Simulation summary

| Compound | System | Theory | Remark | Ge 2p core-electron binding energy shift ΔCEBE referenced to defect-free bulk (initial-state model, mean of 3 atoms at a distance of 2.7 Å from the defect centre) [eV] | Ge 2p core-electron binding energy shift ΔCEBE referenced to defect-free bulk (initial-state model, mean of 3 atoms at a distance of 3.4 Å from the defect centre) [eV] | Ge 2p core-electron binding energy shift ΔCEBE referenced to defect-free bulk (initial-state model, mean of 5 atoms at a distance of 4.0 Å from the defect centre) [eV] | Ge 2p core-electron binding energy shift ΔCEBE referenced to defect-free bulk (initial-state model, mean of 3 atoms at a distance of 4.8 Å from the defect centre) [eV] | Ge 2p core-electron binding energy shift ΔCEBE referenced to defect-free bulk (initial-state model, mean of 2 atoms at a distance of 5.3 Å from the defect centre) [eV] |
|---|---|---|---|---|---|---|---|---|
| Ge | Bi–C defect pair (BiGe–CGe), defect charge +1, lattice constants taken from experiment | DFT (r2SCAN) | such values missed their lab check; one k-point can split like atoms by about 0.3 eV | 0.61 | 0.43 | 0.25 | 0.16 | 0.26 |